HSE06 gives ordered Cd0.375Hg0.625S0.5Se0.5 (P3m1) a computed lowest direct bandgap of 0.299 eV. CAM-B3LYP predicts that Sr2LuO3F (P4/nmm) has a computed lowest direct bandgap of 7.600 eV.